Computed values

Formula & Space group & System & Theory & Remark & Result \\
\hline
Ir$_5$Co$_4$ & I4/mmm & neutral point defect $\mathrm{N_{i}}$, 27-atom cell, from the pure elements & PBEsol & not the ground state & ΔE$_f$ 0.7 eV \\
Au$_3$TaSe$_4$ & P$\bar{4}$3m & - & PBEsol & - & conduction-band effective mass 0.17 m_0 \\
Ta$_4$AuSiC$_2$ (11$\bar{2}$0) surface & P$\bar{6}$m2 & 4.8 Å film & SOGGA & - & E$_{vac}$ − E$_F$ 4.2 eV \\
PdNiCuSn & Pmmm & - & PBEsol & - & DOS within ~0.4 eV of E$_F$ 0.442 states/eV per atom \\
BaCuPS$_4$ & I$\bar{4}$ & neutral point defect $\mathrm{Vac_{Cu}}$, 28-atom cell, from the pure elements & vdW-DF-cx & doubtful: it includes the strain energy of another functional's geometry & ΔE$_f$ 0.1 eV \\
Pt$_3$Ga (101) surface & I4/mcm & 9.0 Å film & r2SCAN & - & E$_{surf}$ 1.6 J/m² \\
Ag$_2$CdSiSe$_3$Te & Cm & point defect $\mathrm{Ga_{Cd}}$, 1 in 4 & r2SCAN & doubtful & energy of substitution 1.0 eV \\
InAl$_2$As$_3$ (010) surface & Pmn2$_1$ & 12.4 Å film & HLE17 & - & calculated minimum direct energy gap 1.838 eV \\
GeS$_2$ & Pc & point defect $\mathrm{Mo_{Ge}}$ (site 5 of 6), 1 in 12 & DD-r2SCANH & - & calculated occupied-unoccupied gap 2.187 eV \\
HfFeB$_4$ (010) surface & Cmmm & 9.0 Å film & WC & - & E$_{vac}$ − E$_F$ 4.5 eV \\
ScZrIn & - & (100)-oriented film, about 8 Å thick & PBEsol & - & DOS within ~0.2 eV of E$_F$ 1.162 states/eV per atom \\
Mg$_2$LaPt$_2$ (100) surface & I4/mmm & 8.1 Å film & N12 & doubtful & DOS within ~0.2 eV of E$_F$ 0.472 states/eV per atom \\
GaS & R$\bar{3}$m & point defect $\mathrm{Mo_{Ga}}$, 1 in 14 & r2SCAN+D3(BJ) & - & unit-cell parameter a 3.598 angstrom; length of lattice vector c 23.13 angstrom; mean dopant–neighbour distance over the 4 closest atoms 2.365 angstrom; ΔV/V (per-atom volumes) 0.132 % \\
monoclinic In$_2$Ge$_2$O$_7$ & - & point defect $\mathrm{Li_{Ge}}$, 1 in 6 & MS-B86bl & - & total spin magnetic moment of the cell 3 μB; maximum spin magnetic moment on a single atom 0.774 μB \\
InSbSe & - & two-dimensional crystal & HSE06 & doubtful & ionization potential 5.6 eV \\
M-YTaO$_4$ & - & point defect $\mathrm{Mn_{Ta}}$, 1 in 4 & r2SCAN & - & unit-cell parameter a 7.029 angstrom; b-axis length 11.02 angstrom; length of lattice vector c 5.028 angstrom; mean dopant–neighbour distance over the 4 closest atoms 1.729 angstrom; ΔV/V (per-atom volumes) -0.925 % \\
Mn$_2$SnF$_6$ (11$\bar{2}$0) surface & P$\bar{3}$1m & 5.5 Å film & PET-OMat-S (machine-learned potential) & - & E$_{surf}$ 0.3 J/m² \\
Ca$_8$PN$_4$ & F$\bar{4}$3m & - & PBEsol & - & B$_0$ 52 GPa \\
Cu$_7$Zn$_2$Ga$_2$ (010) surface & Imm2 & 16.2 Å film & PBEsol & - & E$_{surf}$ 1.4 J/m² \\
LaTlSSe (11$\bar{2}$0) surface & R3m & 8.6 Å film & PBEsol & - & E$_{surf}$ 0.6 J/m² \\
Sc2AsO & R-3m & Cl substituting for O, 25% Cl & r2SCAN & - & unit-cell parameter a 3.615 angstrom; length of lattice vector c 17.44 angstrom; mean dopant–neighbour distance over the 6 closest atoms 2.589 angstrom; ΔV/V (per-atom volumes) 6.612 % \\
LaTaO4 & Cmc21 & Cu substituting for Ta, 1 in 4 & HISS & - & calculated max. energy gap near E$_F$ 3.481 eV; calculated occupied-unoccupied gap 1.857 eV \\
LaYAgAl & P4mm & (110) surface, 10.1 Å film & r2SCAN & - & mean NN distance 3.047 angstrom; height difference between the highest and lowest nuclei in the film 7.749 angstrom; min. internuclear distance 2.925 angstrom \\
Mo3VSe7Te & Cm & sheet, 2 layers & r2SCAN+D3(BJ) & - & cleavage energy E$_{cl}$ 0.5 J/m² \\
NaAcPb2S4 & I4/mmm & (100) facet, slab thickness = 14.8 Å & r2SCAN & - & calculated energy band gap 1.4 eV \\
YNi$_4$In & F$\bar{4}$3m & neutral point defect $\mathrm{Vac_{In}}$, 24-atom cell & optB86b-vdW & - & DOS within ~0.4 eV of E$_F$ 0.840 states/eV per atom \\
BeP$_2$ & C2/c & point defect $\mathrm{Rh_{P}}$ (site 1 of 5), 1 in 16 & LDA & doubtful: it includes the strain energy of another functional's geometry & energy of substitution 1.4 eV \\
LaAu$_4$ & I4/mmm & - & PBEsol & - & lowest ω$_{opt}$(Γ) (< 0 if imaginary) 14.62 cm^-1 \\
La$_2$ZnGe & Fm$\bar{3}$m & point defect $\mathrm{Gd_{La}}$, 1 in 16 & r2SCAN & - & DOS within ~0.4 eV of E$_F$ 0.665 states/eV per atom; spin polarisation near the Fermi level 0.02 %; total spin magnetic moment of the cell 7.328 μB; maximum spin magnetic moment on a single atom 7.340 μB \\
PdBiSe & P3m1 & neutral point defect $\mathrm{Vac_{Se}}$, 27-atom cell & r2SCAN+SOC & - & DOS within ~0.4 eV of E$_F$ 0.432 states/eV per atom \\
Mg4ZnGa & - & (110) film, about 12 Å thick, with In for the outermost Ga & HSE06 & doubtful & DOS within ~0.2 eV of E$_F$ 0.361 states/eV per atom \\
monoclinic Y$_2$O$_3$ & - & point defect $\mathrm{Cd_{Y}}$ (site 1 of 3), 1 in 18 & PBEsol & - & energy of substitution 8.1 eV \\